Computed values

formula & space group & theory & interband ε_2 at 0.5 eV & interband ε_2 at 0.75 eV & interband ε_2 at 1 eV & interband ε_2 at 1.25 eV & interband ε_2 at 1.5 eV & interband ε_2 at 2 eV \\
\hline
Sc6Ru5Pt & Immm & r²SCAN & 40 & 15 & 9.7 & 7.8 & 6.8 & 13 \\